VSn, thin (10-11)-oriented layer, thickness ≈ 8 Å, Ge substituted for the outermost Sn by PBEsol+DMFT -> maximum PM-phase persistent d-shell moment 0.731 μB, max. instantaneous d moment 2.118 μB, quasiparticle mass renormalisation 1.539
BaSO4(100) slab (space group Pnma), 8.8-Å-thick slab by HSE12+SOC -> EA 0.75 eV
Cd3ZnS2Se2 (space group Cmm2), substitutional antimony on the selenium site (Sb_Se), on 1 of 8 sublattice sites by hybrid DFT (HSE06) -> substitutional energy 2.63 eV
Ga6P2As3Sb (space group Pmm2), substitutional indium on the gallium site (In_Ga) (site 1 of 4), on 1 of 12 sublattice sites by GW (G0W0 from r2SCAN) -> calculated width of the largest electronic gap close to EF 1.166 eV, calculated E_LUMO − E_HOMO 1.166 eV
Ti3Zr2C2N3(100) slab (space group C2/m), 13.5-Å-thick slab by DFT (r2SCAN) -> specific surface energy 3.70 J/m2
YRh2Zn3 (space group P6/mmm), neutral vacant zinc site (Va_Zn), 36-atom host supercell, chemical potentials taken from the elemental phases by GAM (remark: doubtful: it includes the strain energy of another functional's geometry) -> defect formation enthalpy ΔHf 1.78 eV
Sc3As2S (space group P-3m1) by optPBE-vdW (remark: doubtful: it includes the strain energy of another functional's geometry) -> E_form -1.64 eV/atom
InNbO4 (space group P2/c), Pb substituting for In, 1 in 4 by hybrid DFT (HSE06) -> calculated E_LUMO − E_HOMO 0.000 eV
FePt2Ni(100) slab (space group I-4m2), 5.6-Å-thick slab by PET-OMat-S (machine-learned potential) -> specific surface energy 2.10 J/m2
W4C3 (space group I4/mmm), neutral C vacancy (site 2 of 2), 35-atom cell, C-rich by DFT (r2SCAN) -> defect formation enthalpy ΔHf -0.48 eV
GaAl5P3Sb3 (space group Pmm2) by DFT (r2SCAN) -> a 4.108 Å, cell length b 12.42 Å, unit-cell parameter c 5.769 Å, ρ_calc 3.740 g/cm^3, ⟨dNN⟩ 2.460 Å, mean nearest-neighbour (NN) distance of aluminum for a coordination number of 4 2.506 Å
BeCdSe2 (space group Pna21), (100) surface, 13.5 Å film by TASK -> valence band maximum below the vacuum level 6.10 eV